Calculated properties

With DFT (r2SCAN), we obtain for Ag6 Al6 La2 Y1 (Fmmm, orthorhombic) a La–neighbour distance averaged over the 16 closest atoms of 3.455 Å.